Within PBEsol, cubic Sn$_{2}$IrLi (No. 225) (wavelength: 633, thickness: 10) is found to have an average 700–1350 nm optical absorption per particle volume for a small spherical nanoparticle in water of 7.9 μm² per μm³ and a ⟨ε$_{2}$^inter⟩ (λ = 800–2500 nm) of 16.4. hexagonal PdRhSi (No. 189) (wavelength: 633, thickness: 10) was studied in PBEsol, where its average 700–1350 nm optical absorption per particle volume for a small spherical nanoparticle in water equals 5.9 μm² per μm³ and its ⟨ε$_{2}$^inter⟩ (λ = 800–2500 nm) equals 36.9. cubic Pd$_{4}$HfMg$_{3}$ (No. 229) (wavelength: 633, thickness: 10) was studied in PBEsol, where its average 700–1350 nm optical absorption per particle volume for a small spherical nanoparticle in water equals 5.9 μm² per μm³ and its ⟨ε$_{2}$^inter⟩ (λ = 800–2500 nm) equals 25.7. orthorhombic In$_{2}$PdBa (No. 63) was studied in r2SCAN, where its average 700–1350 nm optical absorption per particle volume for a small spherical nanoparticle in water equals 6.9 μm² per μm³ and its average 400–700 nm optical absorption per particle volume for a small spherical nanoparticle in water equals 21.9 μm² per μm³.